DFT results

With r²SCAN, we obtain for V8Ta (space group I4/mmm, #139) (+1.5% (001) biaxial strain) a N(E) within ~0.2 eV of EF of 1.562 states/eV per atom and a direction-averaged in-plane stress σip (positive for tension) of 3.962 GPa.

With HSE06, we obtain for Ag3AsS3Te (space group R3m, #160) a cell volume per atom of 35 Å3/atom.